| Crystal | Symmetry | Theory | Directionally averaged hole effective mass (harmonic mean) [m₀] |
|---|---|---|---|
| AgCuO | Cmcm | GLLB-SC | 1.034 |